First-principles data

[DFT-r2SCAN] Ta2W2Cu in I4/mmm: bulk modulus B = 240 GPa
[PET-OMat-S (machine-learned potential)] Al1 Ga2 In1 Mn2 in Cm, monoclinic: bulk modulus B = 92 GPa
[PET-OMat-S (machine-learned potential)] Ag1 P1 Ru1 in F-43m, cubic: bulk modulus B = 152 GPa
[DFT-HSE06] Ir1 K1 S2 in P63/mmc, hexagonal: bulk modulus B = 77 GPa